{"compound": "C₁₆H₁₀O₁₀Zn₂", "space_group": "P1̄", "method": "r²SCAN+rVV10", "in-plane conduction-band effective mass [m₀]": 6.1, "electron DOS effective mass [m₀]": 8.4, "effective density of states for electrons at T = 300 K [cm^-3]": 6.1e+20, "energy distance from the lowest conduction band to the next [eV]": 0.49, "effective hole mass [m₀]": 4.2, "in-plane effective mass of holes [m₀]": 2.8}
{"compound": "FeCoB₂", "space_group": "Amm2", "method": "r²SCAN", "V/N [Å³ per atom]": 7.8}
{"compound": "YScGe₂", "space_group": "Pmc2₁", "method": "r²SCAN", "unscreened plasma energy of the conduction electrons [eV]": 3.61, "smallest eigenvalue of the unscreened plasma frequency tensor [eV]": 2.08, "ħω of the lowest plasmon [eV]": 15.39, "solar absorptance of an opaque sample [%]": 51, "T_lum (film thickness 10 nm) [%]": 27, "width of the energy range where the principal components of Re ε differ in sign [eV]": 0.27}
{"compound": "ScFe2GaC", "space_group": "Cmcm", "method": "r²SCAN", "stiffness matrix element C44 [GPa]": 39.2, "stiffness matrix element C55 [GPa]": 89.5, "stiffness matrix element C66 [GPa]": 55.0}
{"compound": "Hf₂Mn₃Ge", "space_group": "R3̄m", "method": "r²SCAN", "mean atomic spin moment of manganese including its induced spin density [μB]": 2.23}
{"compound": "Ba₂Ag₆ZnSn", "space_group": "R3̄m", "method": "r²SCAN", "average Bader charge of Ba [e]": 1.32, "average Bader charge of Ag [e]": -0.41, "average Bader charge of Zn [e]": 0.14, "average Bader charge of Sn [e]": -0.29}
{"compound": "ordered SrMg₂.₅Zn₂.₅", "space_group": "Pmmm", "method": "r²SCAN", "ΔHf [eV/atom]": -0.13}
{"compound": "YMg₄Pd₂", "space_group": "P4₂/mnm", "method": "r²SCAN", "L*": 89, "redness (a*)": -2, "b*": 12, "CIELAB chroma": 13}
{"compound": "Pd₄PtAu₄", "space_group": "I4/mmm", "method": "r²SCAN", "maximum ρλ over the transport axes [×10⁻¹⁶ Ω m²]": 10.8}
{"compound": "Cs₂PdSeS", "space_group": "Imm2", "method": "r²SCAN+rVV10", "ΔE_hull [meV atom⁻¹]": 5, "atomization energy per atom [eV/atom]": 3.44, "density [g/cm^3]": 5.33}
{"compound": "Na2TlCeI6", "space_group": "R3", "method": "r²SCAN+U shifted to the HSE06 gap", "absorption threshold for vertical transitions at α = 1 μm⁻¹ [eV]": 4.10, "calculated absorption onset energy minus bandgap [eV]": 0.26, "absorption threshold for vertical transitions at α = 10 μm⁻¹ [eV]": 5.33, "optical absorption coefficient for vertical transitions at a wavelength of 589 nm [per μm]": 0.00, "limiting efficiency of a 0.5-micrometre-thick solar cell based on the direct absorption spectrum [%]": 0.0}
{"compound": "YMg5Pt6", "space_group": "P2/m", "method": "r²SCAN", "Y-site Vzz [×10²¹ V/m²]": -5.15, "asymmetry parameter of the electric field gradient at Y": 0.01}